Computed values

According to r2SCAN+rVV10, a bilayer van der Waals heterostructure of HfSe2 on ZrSe2 in the antiparallel AbC AcB configuration (sites labeled bottom to top, uppercase for anions and lowercase for cations, strained to the same lattice parameter) (remark: not checked against measurements) has a perpendicular distance between facing atomic planes of neighbouring layers of 3.178 Å, a potential step (top vacuum minus bottom vacuum) of 88.5 mV, an interlayer shear phonon frequency with the layers treated as rigid of 12.7 cm^-1, a layer-breathing mode (LBM) frequency for rigid layers of 28.6 cm^-1 and a 2D electron density lost by the bottom layer to the top layer of -2.12 ×10¹² cm⁻².

According to optB86b-vdW, a bilayer of α-In2Se3-type In2S3 (fourfold side down) on α-In2Se3-type In2S3 (fourfold side up) in AcBbA BaAcB stacking (sites lettered from the bottom, anions in capitals) (remark: not checked against measurements; a layer's own planes slip at some shifts, so it may keep its form only by symmetry; sensitive to the choice of valence shells) has a perpendicular distance between facing atomic planes of neighbouring layers of 3.000 Å.

According to r2SCAN+rVV10, an antiparallel-stacked ZrSe2 bilayer in the AbC AcB configuration (compressive normal stress of 2 GPa across the layers, letters run bottom to top, capital letters denote anions) (remark: not checked against measurements) has a perpendicular distance between facing atomic planes of neighbouring layers of 2.921 Å, a potential step (top vacuum minus bottom vacuum) of 78.4 mV, an interlayer shear phonon frequency with the layers treated as rigid of 18.4 cm^-1, a layer-breathing mode (LBM) frequency for rigid layers of 43.7 cm^-1, an interlayer electrostatic potential difference (top minus bottom, averaged over each layer's atoms) of 63.6 mV and a 2D electron density lost by the bottom layer to the top layer of -1.90 ×10¹² cm⁻².

According to LDA, a bilayer of α-In2Se3 (fourfold side down) on α-In2Se3 (fourfold side up) in AcBbA BcCaB stacking (under a vertical pressure of 4 GPa, sites lettered from the bottom, anions in capitals) (remark: not checked against measurements; a layer's own planes slip at some shifts, so it may keep its form only by symmetry) has a perpendicular distance between facing atomic planes of neighbouring layers of 2.491 Å, a potential step (top vacuum minus bottom vacuum) of -22.9 mV, an interlayer shear phonon frequency with the layers treated as rigid of 22.9 cm^-1, a layer-breathing mode (LBM) frequency for rigid layers of 39.2 cm^-1 and an interlayer electrostatic potential difference (top minus bottom, averaged over each layer's atoms) of -22.3 mV.